Simulation summary

* adsorption system AlH3(N(CH3)3) on rhodium (111): RPBE//rev-vdW-DF2 (remark: the same calculation in rev-vdW-DF2 missed its lab check on binding energies) harmonic Gibbs free energy of adsorption at 10 Pa and 200 °C -1.54 eV, harmonic Gibbs free energy of adsorption at 10 Pa and 300 °C -1.28 eV, harmonic Gibbs free energy of adsorption at 10 Pa and 400 °C -1.02 eV
* Al(acac)(CH3)2 adsorbate on the (10-11) facet of ruthenium, acac: acetylacetonate: rev-vdW-DF2 (remark: this method missed its lab check on binding energies) harmonic Gibbs free energy of adsorption at 10 Pa and 200 °C -1.45 eV, harmonic Gibbs free energy of adsorption at 10 Pa and 300 °C -1.10 eV, harmonic Gibbs free energy of adsorption at 10 Pa and 400 °C -0.76 eV
* AlBr adsorbed on the Mo (321) facet: RPBE//rev-vdW-DF2 (remark: the same calculation in rev-vdW-DF2 missed its lab check on binding energies; some starts fell apart, so it may be short-lived) harmonic Gibbs free energy of adsorption at 10 Pa and 200 °C -1.93 eV, harmonic Gibbs free energy of adsorption at 10 Pa and 300 °C -1.69 eV, harmonic Gibbs free energy of adsorption at 10 Pa and 400 °C -1.45 eV
* CH2NH adsorbed on Mo/Si-terminated tetragonal MoSi2(110): optB88-vdW//rev-vdW-DF2 (remark: the same calculation in rev-vdW-DF2 missed its lab check on binding energies) harmonic Gibbs free energy of adsorption at 10 Pa and 200 °C -0.72 eV, harmonic Gibbs free energy of adsorption at 10 Pa and 300 °C -0.44 eV, harmonic Gibbs free energy of adsorption at 10 Pa and 400 °C -0.17 eV
* AlBr2Cl adsorbed on Al/Sc-terminated Al3Sc(111): r2SCAN+rVV10//rev-vdW-DF2 (remark: the same calculation in rev-vdW-DF2 missed its lab check on binding energies) harmonic Gibbs free energy of adsorption at 10 Pa and 200 °C -0.77 eV, harmonic Gibbs free energy of adsorption at 10 Pa and 300 °C -0.52 eV, harmonic Gibbs free energy of adsorption at 10 Pa and 400 °C -0.27 eV
* Al/Rh-terminated RhAl(110) with adsorbed AlF3: RPBE//rev-vdW-DF2 (remark: the same calculation in rev-vdW-DF2 missed its lab check on binding energies) harmonic Gibbs free energy of adsorption at 10 Pa and 200 °C -0.07 eV, harmonic Gibbs free energy of adsorption at 10 Pa and 300 °C 0.18 eV, harmonic Gibbs free energy of adsorption at 10 Pa and 400 °C 0.44 eV
* SiH2I2 adspecies on the Si termination of C54 TiSi2(111): optB88-vdW//rev-vdW-DF2 (remark: the same calculation in rev-vdW-DF2 missed its lab check on binding energies; a pose with a barely broken bond is lower; some starts fell apart, so it may be short-lived) harmonic Gibbs free energy of adsorption at 10 Pa and 200 °C 0.70 eV, harmonic Gibbs free energy of adsorption at 10 Pa and 300 °C 0.96 eV, harmonic Gibbs free energy of adsorption at 10 Pa and 400 °C 1.21 eV
* AlCl adsorbed on the W (110) facet: rev-vdW-DF2 (remark: this method missed its lab check on binding energies) harmonic Gibbs free energy of adsorption at 10 Pa and 200 °C -1.66 eV, harmonic Gibbs free energy of adsorption at 10 Pa and 300 °C -1.43 eV, harmonic Gibbs free energy of adsorption at 10 Pa and 400 °C -1.20 eV